First-principles data

crystal & symmetry & case & method & remark & E_surf [J/m²] \\
\hline
TaB & Cmcm & (100) surface, 6.5 Å film & PET-OMat-S (machine-learned potential) & - & 3.8 \\
(100) GaPd2Sr2 surface & Immm, orthorhombic & 8.6 Å film & r2SCAN+rVV10 & doubtful: it includes the strain energy of another functional's geometry & 0.9 \\